First-principles data

- germanium (Ge), nitrogen on a lattice site (N_Ge), lowest-energy configuration for each charge state: HSE06 hybrid DFT formation energy relative to the unstrained crystal at -1.5% hydrostatic volume strain, charge +1, Fermi energy at the valence band edge -176 meV, formation energy relative to the unstrained crystal at +1.5% hydrostatic volume strain, charge +1, Fermi energy at the valence band edge 167 meV, change in defect formation energy at -2% biaxial strain in the (001) plane, most favorable orientation, charge state +1, Fermi level at the VBM -225 meV, change in defect formation energy at +2% biaxial strain in the (001) plane, most favorable orientation, charge state +1, Fermi level at the VBM 449 meV, strain-induced shift in formation energy for the lowest-energy defect orientation, uniaxial stress along [110], -1% strain, q = +1, E_F = E_VBM -8 meV, strain-induced shift in formation energy for the lowest-energy defect orientation, uniaxial stress along [110], +1% strain, q = +1, E_F = E_VBM 113 meV
- molybdenum (Mo), vanadium on a lattice site: DFT (PBEsol) (remark: this method missed its lab check) hydrostatic strain-induced shift in formation energy at ΔV/V = -1.5% -65 meV, hydrostatic strain-induced shift in formation energy at ΔV/V = +1.5% 60 meV, E_f(ε) − E_f(0) for biaxial strain ε = -2% in the (110) plane -107 meV, E_f(ε) − E_f(0) for biaxial strain ε = +2% in the (110) plane 78 meV, strain-induced shift in formation energy, uniaxial stress along [100], ε = -1% -21 meV, strain-induced shift in formation energy, uniaxial stress along [100], ε = +1% 20 meV
- aluminum nitride (AlN), gallium-for-aluminum substitution (Ga_Al), lowest-energy configuration for each charge state: HSE06 hybrid DFT (remark: not checked against measurements) ΔE^f (q = 0, hydrostatic, ΔV/V_0 = -1.5%) 41 meV, ΔE^f (q = 0, hydrostatic, ΔV/V_0 = +1.5%) -39 meV, E_form(ε_biax = -2%) − E_form(ε_biax = 0), (001) plane, q = 0 60 meV, E_form(ε_biax = +2%) − E_form(ε_biax = 0), (001) plane, q = 0 -55 meV, formation energy relative to the unstrained crystal at -1% strain under [100] uniaxial stress, defect charge 0 10 meV, formation energy relative to the unstrained crystal at +1% strain under [100] uniaxial stress, defect charge 0 -10 meV
- IGZO (InGaZnO4) (P2/m), oxygen divacancy (V_O–V_O), cations ordered, energetically most favourable configuration at each charge: HSE06 hybrid DFT (remark: not checked against measurements) formation energy relative to the unstrained crystal at -1.5% hydrostatic volume strain, charge +2, Fermi energy at the valence band edge 97 meV, formation energy relative to the unstrained crystal at +1.5% hydrostatic volume strain, charge +2, Fermi energy at the valence band edge -120 meV, formation energy at -2% (001) biaxial strain relative to the unstrained crystal, charge state +2, Fermi level at the valence band maximum -449 meV, formation energy at +2% (001) biaxial strain relative to the unstrained crystal, charge state +2, Fermi level at the valence band maximum 289 meV, formation energy change ΔE_form at the VBM for defect charge +2 (uniaxial stress ∥ [100], -1% strain) 33 meV, formation energy change ΔE_form at the VBM for defect charge +2 (uniaxial stress ∥ [100], +1% strain) -47 meV